Calculated properties

crystal; symmetry; case; functional; remark; E_form [eV]
Zr5Sb3P; P6_3/mcm, No. 193; neutral nitrogen interstitial defect, pure-element reservoirs, 36-atom supercell; r2SCAN+SOC; doubtful: it includes the strain energy of another functional's geometry; 0.45
CoCuAl2; Fm-3m; neutral Al-on-Co antisite, 32-atom cell, from the pure elements; PET-OMat-S (machine-learned potential); -; 1.77
calcium ruthenium lead oxide CaRuPb2O6; P2_1/c, No. 14; neutral vacancy on the lead sublattice, pure-element reservoirs, 40-atom supercell; PBEsol; -; 2.60
indium tin telluride In2SnTe; I-42d, No. 122; neutral tin-on-tellurium antisite, pure-element reservoirs, 32-atom supercell; optB86b-vdW; doubtful: it includes the strain energy of another functional's geometry; 0.97